α-Al2O3 (R-3c), Ag substituting for Al (Ag_Al), defect charge -2, Ag relaxes away from the ideal site by PBEsol (partly with r2SCAN force constants) + T-matrix (remark: not checked against measurements; the defect's scattering is probably a little low; a weak resonance can come from the cell's size) -> phonon frequency at the scattering resonance 2.5 THz
low-density amorphous structure of InGaZnO4 at 4.75 grams per cubic centimetre, O atom (bonded to 4 In; 2.57 Å from the defect) at an O vacancy holding two H (charge +2; as one H on metal and a hydroxyl; the missing O was bonded to 2 In and 1 Ga; nearest metals Ga at 1.7 Å, In at 2.0 Å, In at 2.3 Å, In at 3.6 Å and Zn at 4.6 Å) by HSE06 on r2SCAN geometries (remark: such values missed their lab check; a learned potential made the glass) -> electric quadrupole coupling constant C_Q of the O-17 nucleus 2.83 MHz
otherwise hydrogen-covered silicon (110) face, gain peak (mostly the scissor of NH2 bonded to Si) in the infrared difference spectrum (after less before, reacting groups only, field normal to the surface, 20 cm-1 line width) of the step NH3(g) → NH2* + H* (at two bonded surface atoms (bare Si and bare Si)), 1.3 nm² supercell by r2SCAN+rVV10 (remark: not checked against measurements; this method's intensities are noisy on Si and Ge, and weak ones by twofold or more; the product may have lower forms) -> IR intensity increase ΔI per cell, as one line of the same peak height 8.1 km/mol
amorphous 2:1:3 indium-gallium-zinc oxide, Ga atom (with a share of the trapped electrons; neighbours O at 1.85, 1.93 and 1.98 Å; nearest metal Ga at 2.41 Å; 4.66 Å from the defect) at interstitial H (charge -1; as a hydroxyl; nearest metals Ga at 2.4 Å, Zn at 2.5 Å, Zn at 2.5 Å, In at 2.5 Å and Zn at 2.6 Å) by r²SCAN (remark: not checked against measurements; a learned potential made the glass; it may ionize in a larger cell; metals trap two of the electrons, and in HSE06 such forms are almost never as stable as charge +1; includes a lasting rearrangement of the glass; without the cell's charged background, about 0.2 eV higher per unit of positive charge; with the core hole its sign may differ) -> initial-state contribution to the Ga 1s binding energy shift from the average over Ga atoms in the defect-free film -0.02 eV, defect-induced initial-state shift in the Ga 1s binding energy of the same atom -0.11 eV
a-SiO2 with a surface OH coverage of 4.1 per nm², reaction [C4H10O3P]* + Ru(chd)(CO)3 → [C4H10O3P]Ru(chd)(CO)2* + CO (Ru(chd)(CO)3 = tricarbonyl(1,3-cyclohexadiene)ruthenium) at a full inhibitor layer of butylphosphonic acid (bound by BuPO3H2 + OH* → PC4H10O3* + H2O; 3.4 per nm²), less one molecule per cell,, A = 1.45 nm², P = 10 Pa by transition-state theory on ωB97M-V//r2SCAN+rVV10 (remark: not checked against measurements; no saddle was found; one patch of a glass that a learned potential made; the products lie above the transition state; the slab has a lower form; with estimated vibrations) -> log10(r_net / s⁻¹) per site at 150 °C, competing reactions neglected -5.5, log10(r_net / s⁻¹) per site at 250 °C, competing reactions neglected -4.4, log10(r_net / s⁻¹) per site at 350 °C, competing reactions neglected -3.7
two-atom system of uncharged Zr and La in free space, lowest-lying state found, measured from the free-atom dissociation limit by scalar-relativistic ωB97M-V (remark: not checked against measurements) -> interaction potential at an internuclear distance of 0.8 Å 629.2 eV, interaction potential at an internuclear distance of 0.9 Å 401.2 eV, interaction potential at an internuclear distance of 1 Å 263.9 eV, interaction potential at an internuclear distance of 1.1 Å 175.2 eV, interaction potential at an internuclear distance of 1.2 Å 116.5 eV, interaction potential at an internuclear distance of 1.3 Å 77.53 eV
Rh2Si (Pnma), C in an interstitial position (C_i) by PBEsol (remark: not checked against measurements) -> formation energy relative to the most stable C site in the extreme Rh-rich limit, where a native defect has zero formation energy 1.67 eV, formation energy relative to the most stable C site in the extreme Si-rich limit, where a native defect has zero formation energy 0.03 eV, defect formation energy relative to the lowest-energy C site, with chemical potentials halfway between their extremes 0.29 eV
bare Ru(0001) surface, reaction Ru(tmm)(CO)3 → C7H5O3Ru* + H* (by C-H scission; Ru(tmm)(CO)3 = tricarbonyl(trimethylenemethane)ruthenium) at a full inhibitor layer of butylphosphonic acid (bound by BuPO3H2 → PC4H10O3* + ½ H2; 5.7 per nm²), 1.57 nm² surface unit cell by rev-vdW-DF2//r2SCAN+rVV10 (remark: not checked against measurements; a surface atom is drawn up, over an unknown barrier; from a constrained structure, not a true saddle; its electronic state is in doubt; the reference layer relaxed to a lower form) -> saddle-point energy relative to the isolated reactants 7.98 eV, activation barrier from the adsorbed state 8.31 eV, ΔE_TS, inhibited minus uninhibited surface, each at its best site 11.02 eV
the reaction CH2C(O)CHC(CH2)O* → CH2CCHC(CH2)O* + O* on Si-terminated PtSi(011) (axes b < a < c) by harmonic transition-state theory on r2SCAN+rVV10//rev-vdW-DF2 (remark: the same calculation in rev-vdW-DF2 missed its lab check on barriers; the barrier may be too low, as DFT didn't follow the whole path) -> log10 of the forward rate coefficient in s⁻¹ at 200 °C -2.8, log10 of the forward rate coefficient in s⁻¹ at 300 °C 0.3, log10 of the forward rate coefficient in s⁻¹ at 400 °C 2.5
gaseous GeMe3(NCO), name: (isocyanato)trimethylgermane by r2SCAN-D4//ωB97X-D3(BJ) (remark: not checked against measurements) -> VIE 9.50 eV, adiabatic ionization energy (AIE) 9.16 eV
aqueous-phase oxidation of In(OH)2(H2O)-PH2 (a model cluster for InP) with H2O2 at the In-P bond, multistep oxidation in 1 M etchant with 3 extra explicit solvent waters by ωB97M-V/SMD//B3LYP-D4 (remark: this method missed its lab check; in ωB97M-V/SMD it lies below a neighboring minimum, so is no barrier from that side; includes the metal's uptake of water; the metal may hold too few waters) -> ΔG(TS2, 2 H transfers) vs. separated reactants at 25 °C -290.1 kJ mol⁻¹
CH2C* → CH2* + C* on Al/Rh-terminated RhAl(110) by harmonic transition-state theory on rev-vdW-DF2 (remark: this method missed its lab check on barriers) -> log10 of the forward rate coefficient in s⁻¹ at 200 °C -9.7, log10 of the forward rate coefficient in s⁻¹ at 300 °C -5.7, log10 of the forward rate coefficient in s⁻¹ at 400 °C -2.9, log10 k_b (s⁻¹ per site, unit coverages) at 300 °C 6.5
gas-phase Br-loss channel [CHClBr]⁺ → [CHCl]⁺ + Br by ωB97M-V//ωB97X-D3(BJ) (remark: not checked against measurements) -> dissociation energy at 0 K 3.88 eV
polar Pca2₁ ZrO2 with cation-site fractions of 3.12% Zn and 3.12% Mo, fully relaxed (zero stress), one Zr30ZnMoO64 SQS realization, single ferroelectric domain, Voigt axes 1 ∥ long lattice vector and 3 ∥ P counted from fluorite by PBEsol (remark: not checked against measurements) -> C11 324 GPa, C22 355 GPa, C33 350 GPa, C23 118 GPa, C13 97 GPa, C12 126 GPa
the reaction Al(CH3)ClF* → AlClF* + CH3* on Al-terminated RuAl(100) by RPBE//rev-vdW-DF2 (remark: this method puts whole depositions too far uphill) -> surface reaction energy ΔE, each adsorbate in its own cell 0.71 eV
MgO, Nb substituting for Mg (Nb_Mg), neutral defect with 3 unpaired electrons, concentration 1 × 10²⁰ cm⁻³ by HSE06 (partly with r2SCAN force constants) + T-matrix and Boltzmann transport (remark: the same calculation in r2SCAN missed its lab check; leaves out scattering by the defect's spin or reorientation) -> average rate of phonon scattering by defects at 2 THz 1.0 ns⁻¹, average rate of phonon scattering by defects at 3 THz 5.6 ns⁻¹, average rate of phonon scattering by defects at 4 THz 23 ns⁻¹, average rate of phonon scattering by defects at 6 THz 180 ns⁻¹, average rate of phonon scattering by defects at 8 THz 69 ns⁻¹, average rate of phonon scattering by defects at 12 THz 130 ns⁻¹
an adlayer of NH3 on Si-terminated C54-TiSi2(111), 1.36 nm² cell by rev-vdW-DF2 (remark: the surface itself rearranges; a forced packing, past saturation) -> work function at a coverage of 5.9 per nm² 2.48 eV, Δq_Bader per adsorbate (mean, negative for electron gain) at 5.9 nm⁻² -0.07 e
two-atom system of uncharged Sn and Cs in free space, lowest electronic state found, classical scattering, repulsive part of the potential, Cs projectile on a stationary Sn target, lab-frame energy by scalar-relativistic r2SCAN (remark: not checked against measurements) -> S_n(E = 212 eV) 647 eV Å², S_n(E = 636 eV) 1210 eV Å², S_n(E = 2120 eV) 2260 eV Å², S_n(E = 6359 eV) 3600 eV Å²
GaN, Fe substituting for Ga (Fe_Ga), charge -1, spin 2, about Cs symmetry, nucleus: Fe with 4 N at 2.03 to 2.06 Å, part of the defect and with the most spin by DD-PBE0 on HSE06 geometries -> Voronoi spin population of the atom 3.599 electrons
the aqueous oxidation of the Si-Si bond of SiH2(OH)-SiH2PH2 (a cluster model of phosphorus-doped silicon) by HO2⁻, 3 further explicit waters, etchant at 1 mol/L, multistep oxidation by ωB97M-V/SMD//B3LYP-D4 (remark: this method missed its lab check) -> ΔE‡_elec(gas) contribution to ΔG‡ (25 °C) 9.9 kJ mol⁻¹, ΔΔG‡_solv (continuum model, 25 °C) 12.4 kJ mol⁻¹, ΔZPE term of the free-energy barrier ΔG‡ at 25 °C 3.2 kJ mol⁻¹, thermal enthalpy contribution to the Gibbs free energy of activation at 25 °C -4.5 kJ mol⁻¹, -TΔS term in the Gibbs free energy barrier at 25 °C 11.6 kJ mol⁻¹
Ir (Fm-3m), freestanding 1.09-nm-thick (110)-oriented thin film, slab of 8 atomic layers, ordered F adlayer (9.5 atoms/nm²) on the top surface by PBEsol on rescaled r2SCAN geometries (remark: not checked against measurements) -> [E(slab + n F) − E(slab) − (n/2) E(F2)]/n without ZPE -2.87 eV
surface reaction HCl* + O* → OH* + Cl* on the Mo(111) surface by harmonic transition-state theory on optB88-vdW//rev-vdW-DF2 (remark: the same calculation in rev-vdW-DF2 missed its lab check on barriers; no saddle, as the path falls straight to the products; a reactant or product has no intact minimum) -> log10 k_b (s⁻¹ per site, unit coverages) at 300 °C -1.1
substrate-free ZrO2 film with a thickness of 2 cation layers, cut parallel to the (111) plane of the polar Pca21 crystal, polar along c, both faces bare by HSE06 on r2SCAN+rVV10 geometries (remark: not checked against measurements; includes the effect of the field from its faces' net charge) -> surface excess energy per unit area relative to the parent crystal, averaged over both sides 1.131 J/m2, relative energy ΔE referenced to monoclinic P21/c bulk 870.0 meV per cation
gas-phase Cl-loss channel [SiFCl2]⁺ → [SiFCl]⁺ + Cl by ωB97M-V//ωB97X-D3(BJ) (remark: not checked against measurements) -> dissociation energy at 0 K 4.68 eV
interstitial H near the Si(001)/Si3N4 interface, 0.3 Å into the Si from interface 2, bonded to 1 N at charge +1, bonded to 1 Si at charge -1 by r²SCAN (remark: one site in one model; a metastable level in HSE06; the H stays a proton, with its electrons on the stack's own atoms; the same calculation in HSE06 missed its lab check) -> trap energy E_T − E_V for the +1/0 transition, referenced to the Si valence band 0.55 eV
Si-O bond cleavage in SiH3-OH by HF in aqueous solution, associative attack at 1 molar etchant, with 3 more water molecules included explicitly by B3LYP-D4/C-PCM (remark: this method missed its lab check) -> increase in Gibbs energy at 25 °C across the pair of points setting the barrier in ωB97M-V 56.6 kJ mol⁻¹
gas-phase dissociative ionization e⁻ + WCp(CO)(NO) → WCp(NO)⁺ + CO + 2 e⁻ by r2SCAN-D4//ωB97X-D3(BJ) (remark: not checked against measurements; the double hybrid and the other functionals disagree; a ground state's spin is unsure) -> thermodynamic energy threshold E_thr at 0 K 9.25 eV
gaseous IrOF3, name: trifluorooxoiridium by ωB97M-V//ωB97X-D3(BJ) (remark: not checked against measurements) -> VIE 11.93 eV, adiabatic ionization energy (AIE) 11.46 eV, vertical electron affinity (VEA) 3.46 eV
decomposition Al(CH3)Cl2* → Al(CH3)Cl* + Cl* over Al-terminated γ-TiAl(110) by rev-vdW-DF2 (remark: this method missed its lab check) -> energy barrier for the surface reaction from the adsorbed initial state 0.22 eV, apparent activation energy relative to the gas-phase reactant -1.50 eV
the bcc W(110) / one sheet of graphene / bcc W(110) junction, listed from the bottom up, matched at 8:11:8 surface cells, strained by up to 2%, each crystal's close-packed rows turned from the last one's by 11° then 11°, taking the sheet's zigzag rows by r2SCAN+rVV10 (remark: an idealized interface; a layer is distorted or partly rebuilt) -> lower tungsten net Bader charge per unit area 3.2 e/nm², net Bader charge per area of the graphene -6.3 e/nm², Bader charge per area on the upper W (positive = electron loss) 3.2 e/nm²
aqueous-phase H2O2 oxidation of the Ge-H bond in the GeH(GeH3)2-H cluster model of Ge, concerted oxidation with 6 additional explicit waters, etchant concentration 1 mol L⁻¹ by PBE0-D3(BJ)/SMD//B3LYP-D4 (remark: this method missed its lab check; the change with temperature is unreliable; B3LYP-D4 and ωB97M-V disagree, so the saddle may be misplaced; ωB97M-V's barriers for Ge and SiGe are far above those from measured etch rates) -> log10 of the per-bond transition state theory rate in s⁻¹ at 80 °C in 1 M etchant -7.3
Nb (Im-3m), fully relaxed (001)[100] shear deformation by r²SCAN (remark: the structure may change to another form before the highest stress) -> d_min(Nb–Nb) at peak stress (neighbor pairs of the unstrained lattice) 2.65 Å, largest separation of initially neighboring niobium atoms at the highest stress reached 3.51 Å